Computed values

[r2SCAN] ScHfGa4 (Immm): permittivity at 633 nm (ε1) = 4.2, permittivity at 633 nm (ε2) = 21
[r2SCAN] AgRuZr2 (P4/mmm): permittivity at 633 nm (ε1) = -2.4, permittivity at 633 nm (ε2) = 17
[r2SCAN] ZnAuCu2 (Pmm2): permittivity at 633 nm (ε1) = -15, permittivity at 633 nm (ε2) = 4.1
[r2SCAN] Zr3NbPd2 (P4/mmm): permittivity at 633 nm (ε1) = -9.6, permittivity at 633 nm (ε2) = 17